First-principles data

The (10-11) surface of CsLi3Pt6 (P6/m) was studied in r2SCAN meta-GGA, where its surface energy per unit area equals 0.9 J/m2.